m-hafnium dioxide, B_Hf center, charge 0, spin 1/2, about C1 symmetry, nucleus: Hf with 7 O at 2.02 to 2.35 Å, 2.11 Å from the atom with the most spin by r²SCAN on HSE06 geometries (remark: the isotropic part lacks core polarization) => ¹⁷⁷Hf isotropic hyperfine parameter a_iso -29.3 MHz, dipolar ¹⁷⁷Hf hyperfine coupling constant T (A∥ = a_iso + 2T) 1.27 MHz